Relaxed structures from a DFT study of Na at the coincidence interface of Cu(111) with bcc Ta(110)

They can include metastable forms and reference structures, such as a clean host or a free molecule. Learned potentials proposed many of the starting structures, and made any amorphous part.

A slab (Cu98NaTa40), relaxed in r2SCAN with the first 24 atoms held:
139
Lattice="7.5846 4.379 0 -2.5282 8.7579 0 0 0 34.55" pbc="T T F"
Ta 2.571 2.145 13.294
Ta 0.338 3.872 13.345
Ta 3.619 4.77 13.299
Ta 6.896 5.652 13.312
Ta 4.634 7.392 13.348
Ta -0.975 8.268 13.334
Ta 3.338 11.817 13.331
Ta 1.357 6.507 13.406
Ta 2.33 9.189 13.396
Ta 5.619 10.016 13.38
Cu 1.108 2.26 15.534
Cu 3.913 2.434 15.518
Cu 2.27 4.449 15.52
Cu 5.094 4.63 15.534
Cu 7.554 4.444 15.601
Cu 3.554 6.615 15.607
Cu 6.22 6.824 15.617
Cu 0.084 9.008 15.596
Cu -1.296 6.775 15.698
Cu 4.904 8.844 15.705
Cu 3.815 10.988 15.722
Cu -0.196 4.642 15.753
Cu 1.112 6.769 15.916
Cu 2.482 8.844 15.901
Na 5.622 10.034 3.674
Ta 0.945 1.709 6.483
Ta 4.238 2.569 6.482
Ta 1.957 4.349 6.483
Ta 5.251 5.21 6.484
Ta -0.308 6.091 6.517
Ta 2.973 6.973 6.485
Ta 6.247 7.854 6.49
Ta 0.694 8.702 6.484
Ta 3.976 9.585 6.518
Ta 5.006 12.201 6.49
Ta 2.591 2.144 8.706
Ta 0.315 3.901 8.724
Ta 3.604 4.774 8.707
Ta 6.89 5.65 8.71
Ta 4.609 7.402 8.734
Ta -0.942 8.273 8.732
Ta 3.353 11.775 8.721
Ta 1.337 6.527 8.757
Ta 2.331 9.148 8.755
Ta 5.627 10.027 8.754
Ta 0.956 1.707 11.026
Ta 4.231 2.579 11.035
Ta 1.963 4.342 11.038
Ta 5.24 5.212 11.029
Ta -0.312 6.076 11.096
Ta 2.968 6.974 11.077
Ta 6.253 7.836 11.063
Ta 0.7 8.704 11.075
Ta 3.981 9.598 11.088
Ta 5.001 12.217 11.053
Cu 3.726 3.844 17.624
Cu -0.077 1.615 17.683
Cu 2.477 1.67 17.659
Cu 1.169 3.799 17.703
Cu 6.256 3.814 17.702
Cu 4.982 6.001 17.691
Cu -1.31 8.219 17.735
Cu 2.443 5.965 17.789
Cu 3.728 8.14 17.84
Cu 6.231 8.173 17.793
Cu 2.457 10.407 17.786
Cu 5.001 10.359 17.796
Cu -0.106 5.995 17.875
Cu 1.171 8.217 17.881
Cu 1.206 0.915 19.777
Cu -0.061 3.08 19.808
Cu 2.473 3.103 19.762
Cu 4.987 3.108 19.794
Cu 3.735 5.273 19.797
Cu 6.262 5.281 19.781
Cu 1.183 9.68 19.843
Cu 3.709 9.65 19.846
Cu 4.983 11.851 19.805
Cu -1.354 5.257 19.877
Cu 1.191 5.26 19.85
Cu 2.447 7.449 19.873
Cu 4.988 7.444 19.851
Cu -0.092 7.468 19.876
Cu 1.206 2.37 21.861
Cu 3.725 2.378 21.875
Cu -0.074 4.544 21.906
Cu 2.466 4.552 21.878
Cu 4.995 4.561 21.868
Cu 7.521 4.559 21.862
Cu -1.351 6.739 21.908
Cu 1.182 6.734 21.917
Cu 3.72 6.734 21.902
Cu 6.258 6.739 21.886
Cu -0.078 8.94 21.895
Cu 2.446 8.931 21.906
Cu 4.972 8.922 21.912
Cu 3.718 11.126 21.88
Cu -0.063 1.631 23.94
Cu 2.461 1.635 23.946
Cu 1.198 3.817 23.949
Cu 3.727 3.823 23.945
Cu 6.254 3.823 23.94
Cu -0.08 6.004 23.968
Cu 2.455 6.003 23.961
Cu 4.989 6.007 23.953
Cu -1.338 8.199 23.954
Cu 1.185 8.197 23.965
Cu 3.713 8.192 23.966
Cu 6.246 8.193 23.962
Cu 2.455 10.39 23.953
Cu 4.976 10.385 23.962
Cu 1.193 0.904 26.008
Cu -0.071 3.091 26.009
Cu 2.459 3.094 26.008
Cu 4.986 3.094 26.007
Cu -1.342 5.279 26.021
Cu 1.189 5.28 26.017
Cu 3.721 5.282 26.013
Cu 6.252 5.282 26.005
Cu -0.078 7.47 26.02
Cu 2.45 7.468 26.021
Cu 4.981 7.469 26.018
Cu 1.19 9.662 26.014
Cu 3.714 9.659 26.018
Cu 4.981 11.85 26.012
Cu 1.192 2.366 28.049
Cu 4.984 4.556 28.05
Cu 3.72 2.367 28.052
Cu -0.076 4.554 28.057
Cu 2.455 4.555 28.054
Cu 7.512 4.556 28.05
Cu -1.34 6.744 28.06
Cu 1.187 6.743 28.062
Cu 3.717 6.743 28.059
Cu 6.247 6.744 28.052
Cu -0.074 8.934 28.056
Cu 2.452 8.934 28.06
Cu 4.979 8.933 28.061
Cu 3.718 11.124 28.055
